DFT results

We ran PBEsol ΔSCF on r2SCAN+rVV10 geometries on a surface O atom (bonded to H and Hf, and to Hf of the adsorbate; 1.5 Å below the adsorbate-free surface's top heavy atom) beside the adsorbed product of the step O-H* + HfCl4 → O-HfCl3* + HCl on a-HfO2 with OH coverage of 6.7 nm⁻² (adsorbed at an areal density of 0.84/nm²) (remark: its lab check passed, but had no case like this; one small patch, and a learned potential made the glass; the product may have lower forms) and found that its core-level O 1s binding energy (from the vacuum level of the adsorbate-free surface, calibrated to one measured line) is 536.59 eV and its core-level O 1s binding-energy shift (relative to the substrate's own line) is 2.08 eV.